Simulation summary

Crystal, Theory, Stretched Ti-Cl bond length in the TS geometry (bond breaking) [Å], Forming Cl-Al bond distance at the TS [Å], "Imaginary frequency of the transition state (magnitude, rigid slab) [cm^-1]", net atomic Bader charges summed over the adsorbate in the transition state [e], ZPE correction to the forward barrier [eV]
the reaction Ti(CH3)Cl3* + AlH3* → Ti(CH3)Cl2* + AlH3Cl* on Al-terminated Al3Ti(110), rev-vdW-DF2, 3.15, 2.63, 92, -2.65, 0.01